First-principles data

At the DFT-r2SCAN level, substitutional Zn on the Rh site at the Σ3 (111)[1-10] symmetric tilt grain boundary of CsCl-type RhAl (on the most open Rh site of the GB, 1 solute/0.61 nm²) (remark: not checked against measurements) shows a solute segregation energy, referenced to a substitutional site in bulk RhAl (negative values favour segregation) of -0.71 eV.